TiCoNi2Al2 in P3m1 by vdW-DF2 -> density of states within about 0.2 eV of the Fermi energy 0.800 states/eV per atom
SnPbTe2 in R-3m, No. 166 by PET-OMat-S (machine-learned potential) -> mean atomic volume 34.2 Å³ per atom
zinc-blende AlAs in F-43m, (110) surface, 4.1 Å film by PBE -> electron affinity χ 3.69 eV [measured: AlAs (zincblende, F-43m): electron affinity = 3.5 eV (298 K)]
Ca2SrF6, slab model of the (110) surface, ~10 Å slab cut parallel to the {111} planes of the cubic parent structure by PBE0@PBE -> theoretical band-gap energy 9.24 eV
monoclinic InGaO3 in C2/m, (100) surface, 12.7 Å film by HSE06@PBE (remark: doubtful: differences from other cells or methods may come from unequal k-meshes, smearings or other settings) -> theoretical minimum direct band gap 3.390 eV [measured: bulk InGaO3 (β-Ga2O3 type, C2/m): band gap = 3.3 eV (approximate)]
IrSbS(100) surface in Pmn21, No. 31, 5.8 Å thick by LAK -> electron work function 4.74 eV
Al2InSb3 in P3m1, No. 156, neutral vacancy on the antimony sublattice (next to 4 Al), 24-site supercell by PBE -> average outward displacement of the defect's nearest neighbors 0.207 angstrom, largest atomic shift in the host crystal 1.006 angstrom
B2PN in P-4m2, No. 115 by LDA -> mean atomic volume 8.4 Å³ per atom
W2TaMoSe8, sheet by PBEsol (remark: doubtful) -> density of states within about 0.4 eV of the Fermi energy 0.362 states/eV per atom
Ni2CoMn in Pmmm, No. 47 by PBE (remark: doubtful) -> density of states within about 0.2 eV of the Fermi energy 0.918 states/eV per atom, average vF 2.674 10⁵ m/s, DOS spin polarization near EF -24.51 %
BeTiCTe in R3m, neutral Be vacancy, 28-atom cell by PBEsol -> average outward displacement of the defect's nearest neighbors 0.346 angstrom, largest atomic shift in the host crystal 2.129 angstrom
Ni2CoSi6(100) surface in I4/mmm, No. 139, 3.8 Å thick by PW91 -> density of states within about 0.2 eV of the Fermi energy 0.428 states/eV per atom